formula, symmetry, case, functional, remark, E_form [eV per atom]
LiScPb2O6, "R3, #146", -, LDA, doubtful: it includes the strain energy of another functional's geometry, -1.99
In3Sb2As, I-4m2, -, r²SCAN, -, -0.27
Sc4CSeS2, "Imma, #74", "ordering with Imma symmetry, 62% of pairs unlike", BLYP, doubtful: it includes the strain energy of another functional's geometry, -1.64
ScAuSn, "P-62m, #189", -, HSE06, doubtful: it includes the strain energy of another functional's geometry, -0.67
Nb2AuAl, I4/mmm, -, HSE06, -, -0.37
C3H6Te, P21/c, -, HSE06+D3(BJ), doubtful: it includes the strain energy of another functional's geometry, 0.06
Pb4PtSe2Te3, "I4mm, #107", -, PET-OMat-S (machine-learned potential), -, -0.32
Ta6TiV3Ag2, "I4mm, #107", -, GGA-PBEsol, -, 0.16
BaLaBiZrO6, "R3, #146", -, GGA-PBEsol, -, -2.81
Y2Pt2O5, "P4_2/m, #84", -, GGA-PBEsol, -, -2.21
Fe5Al2, "R-3m, #166", -, mBEEF, doubtful: it includes the strain energy of another functional's geometry, -0.26
P3Se4, "R-3m, #166", -, r²SCAN+rVV10, -, 0.19
MnV2Te4, "Cm, #8", -, BEEF-vdW, doubtful: it includes the strain energy of another functional's geometry, -0.18
Ti2VCr2N5, R3m, -, MS1, doubtful: it includes the strain energy of another functional's geometry, -1.16
TaNb2Si6, "P1, #1", -, vdW-DF-cx, doubtful: it includes the strain energy of another functional's geometry, -0.58
Ba2AlGeP, "P2_1/m, #11", -, SG4, -, -0.68
Al6As5Sb, "Pm, #6", -, HSE06, doubtful: it includes the strain energy of another functional's geometry, -0.56
TiNb3Co8, "P3m1, #156", -, WC, doubtful: it includes the strain energy of another functional's geometry, -0.24
ScCrB4, Cmmm, -, r²SCAN, -, -0.69
MgZrPd2, "Cmmm, #65", -, LDA, doubtful: it includes the strain energy of another functional's geometry, -0.69
MgNi2Al, "P4/mmm, #123", -, RPA@r²SCAN, -, -0.40
KRbLiHgF6, "P4/nmm, #129", -, r²SCAN, -, -2.37
SrCaPd2Ga4Si2, "C2, #5", -, PET-OMAD-S (machine-learned potential), -, -0.59
Sn2Ge5Te7, "R-3m, #166", -, r²SCAN, -, -0.07
PbSi4O9, "P-6c2, #188", -, TM, -, -2.63
Sn2Cd3SeTe4, I4mm, -, HSE06, doubtful: it includes the strain energy of another functional's geometry, -0.36
ScSnN, "P-6m2, #187", -, GGA-PBEsol, -, -0.86
CuIrSnSe4, "Imma, #74", -, optB88-vdW, doubtful: it includes the strain energy of another functional's geometry, -0.26
BaNbSbO6, "P312, #149", -, MS2, -, -2.43
Al6PAs5, R3, -, HSE06, -, -0.65
LiAgWO4, "I-4, #82", -, mBEEF, -, -1.95
Ag5Cu3, "Amm2, #38", -, r²SCAN-L, doubtful: it includes the strain energy of another functional's geometry, 0.07